First-principles data

r2SCAN+rVV10 run on BaPdSb (I41md) finished: 11 component of the elastic stiffness tensor in Voigt notation = 85.4 GPa, 12 component of the elastic stiffness tensor in Voigt notation = 37.8 GPa, 13 component of the elastic stiffness tensor in Voigt notation = 49.1 GPa, 33 component of the elastic stiffness tensor in Voigt notation = 109 GPa, 44 component of the elastic stiffness tensor in Voigt notation = 24.5 GPa, 66 component of the elastic stiffness tensor in Voigt notation = 28.1 GPa
r2SCAN+rVV10 run on monoclinic SbSe₂ (C2/m) finished: 11 component of the elastic stiffness tensor in Voigt notation = 85.0 GPa, 12 component of the elastic stiffness tensor in Voigt notation = 29.8 GPa, 13 component of the elastic stiffness tensor in Voigt notation = 19.7 GPa, 22 component of the elastic stiffness tensor in Voigt notation = 74.0 GPa, 23 component of the elastic stiffness tensor in Voigt notation = 13.0 GPa, 33 component of the elastic stiffness tensor in Voigt notation = 26.4 GPa
r2SCAN run on trigonal SrPdCr₂O₈ (P3̄) finished: 11 component of the elastic stiffness tensor in Voigt notation = 37.9 GPa, 12 component of the elastic stiffness tensor in Voigt notation = -9.2 GPa, 13 component of the elastic stiffness tensor in Voigt notation = 27.9 GPa, 33 component of the elastic stiffness tensor in Voigt notation = 82.8 GPa, 44 component of the elastic stiffness tensor in Voigt notation = 31.9 GPa, 14 component of the elastic stiffness tensor in Voigt notation = 14.7 GPa
r2SCAN run on orthorhombic AuRhSnSe₃ (Cmcm) finished: 11 component of the elastic stiffness tensor in Voigt notation = 107 GPa, 12 component of the elastic stiffness tensor in Voigt notation = 52.0 GPa, 13 component of the elastic stiffness tensor in Voigt notation = 42.7 GPa, 22 component of the elastic stiffness tensor in Voigt notation = 76.9 GPa, 23 component of the elastic stiffness tensor in Voigt notation = 80.8 GPa, 33 component of the elastic stiffness tensor in Voigt notation = 149 GPa
r2SCAN run on orthorhombic LaNi₄In (Cmmm) finished: 44 component of the elastic stiffness tensor in Voigt notation = 27.9 GPa, 55 component of the elastic stiffness tensor in Voigt notation = 95.2 GPa, 66 component of the elastic stiffness tensor in Voigt notation = 46.6 GPa
r2SCAN+rVV10 run on monoclinic MnSb₂N₄H₈S₄ (C2/c) finished: 44 component of the elastic stiffness tensor in Voigt notation = 11.2 GPa, 55 component of the elastic stiffness tensor in Voigt notation = 19.3 GPa, 66 component of the elastic stiffness tensor in Voigt notation = 23.6 GPa, 15 component of the elastic stiffness tensor in Voigt notation = 7.5 GPa, 25 component of the elastic stiffness tensor in Voigt notation = 3.2 GPa, 35 component of the elastic stiffness tensor in Voigt notation = 6.6 GPa
r2SCAN run on monoclinic LaHfTa₃O₁₁ (C2) finished: 46 component of the elastic stiffness tensor in Voigt notation = -1.5 GPa
r2SCAN run on tetragonal La₅Mg₄In (P4/mmm) finished: 11 component of the elastic stiffness tensor in Voigt notation = 47.9 GPa, 12 component of the elastic stiffness tensor in Voigt notation = 32.2 GPa, 13 component of the elastic stiffness tensor in Voigt notation = 30.0 GPa, 33 component of the elastic stiffness tensor in Voigt notation = 40.8 GPa, 44 component of the elastic stiffness tensor in Voigt notation = 34.9 GPa, 66 component of the elastic stiffness tensor in Voigt notation = 38.1 GPa
r2SCAN run on orthorhombic CsAuF₄ (cesium tetrafluoroaurate) (Immm) finished: 11 component of the elastic stiffness tensor in Voigt notation = 28.0 GPa, 12 component of the elastic stiffness tensor in Voigt notation = 7.7 GPa, 13 component of the elastic stiffness tensor in Voigt notation = 14.0 GPa, 22 component of the elastic stiffness tensor in Voigt notation = 40.0 GPa, 23 component of the elastic stiffness tensor in Voigt notation = 24.6 GPa, 33 component of the elastic stiffness tensor in Voigt notation = 58.0 GPa
r2SCAN run on orthorhombic HfGaAl₆ (Cmmm) finished: 44 component of the elastic stiffness tensor in Voigt notation = 24.7 GPa, 55 component of the elastic stiffness tensor in Voigt notation = 77.9 GPa, 66 component of the elastic stiffness tensor in Voigt notation = 74.6 GPa
r2SCAN+U run on La2MnCrO6 (P21/c) (remark: elastically unstable) finished: 11 component of the elastic stiffness tensor in Voigt notation = 310 GPa, 12 component of the elastic stiffness tensor in Voigt notation = 139 GPa, 13 component of the elastic stiffness tensor in Voigt notation = 119 GPa, 22 component of the elastic stiffness tensor in Voigt notation = 240 GPa, 23 component of the elastic stiffness tensor in Voigt notation = 79.5 GPa, 33 component of the elastic stiffness tensor in Voigt notation = 337 GPa
r2SCAN+rVV10 run on monoclinic Sr₂ZnSbN (P2₁/m) finished: 11 component of the elastic stiffness tensor in Voigt notation = 99.0 GPa, 12 component of the elastic stiffness tensor in Voigt notation = 30.2 GPa, 13 component of the elastic stiffness tensor in Voigt notation = 30.0 GPa, 22 component of the elastic stiffness tensor in Voigt notation = 127 GPa, 23 component of the elastic stiffness tensor in Voigt notation = 26.0 GPa, 33 component of the elastic stiffness tensor in Voigt notation = 80.2 GPa